Calculated properties

Compound; Case; Functional; Remark; Solute segregation energy E_segr from the film's mid-thickness (negative for favourable segregation) [eV per Al]
a free-standing (-111) film of 6 cation layers cut from monoclinic (P21/c) ZrO2; with 2 H2O taken up on each face, doped with 1 Al for Zr and 1 interstitial H per 44 Å² cell, dopants in the outermost cation layer; r2SCAN on r2SCAN+rVV10 geometries; the same calculation in r2SCAN+rVV10 missed its lab check; -0.907
m-HfO2 (001) slab in vacuum (P21/c, 6 cation layers); 2×1 in-plane supercell, bare slab, 1 Al replacing Hf plus 1 F replacing O in a 53 Å² cell, dopants in the topmost cation layer; r2SCAN+rVV10; "this method missed its lab check; includes a lasting rearrangement of the host"; -1.999
isolated slab of 6 cation layers cleaved from bulk rutile GeO2 (P42/mnm) along the (110) plane; (2×1) surface supercell, unpassivated, 2 Al_Ge + 1 V_O per 36 Å², dopants in the top cation layer; LDA on r2SCAN+rVV10 geometries; the same calculation in r2SCAN+rVV10 missed its lab check; -0.492